1. AgMg(110) on a LaAlO₃(101̄4) (rhombohedral perovskite type) substrate: r2SCAN+rVV10 (remark: this method failed a lab check: a work of adhesion's change between two substrates) work of separation W_sep 0.95 J/m2, work of adhesion (capped at twice the metal surface energy) 0.95 J/m2, θc 98 deg
2. Im3̄m Ta(111) on Fm3̄m HfO₂(111): r2SCAN+rVV10 (remark: this method failed a lab check: work of separation) work of separation W_sep 2.06 J/m2
3. Pnma Sr2Sn(001) on Fm-3m LiCl(100): r2SCAN+rVV10 work of separation W_sep 0.39 J/m2, minimum atom–atom distance between film and substrate 2.76 Å, interface dipole 0.45 eV
4. Pnma Ni₂Si(101) on P6/mmm VB₂(101̄1): r2SCAN+rVV10 work of separation W_sep 3.46 J/m2, minimum atom–atom distance between film and substrate 1.98 Å, contact potential Vc 0.25 eV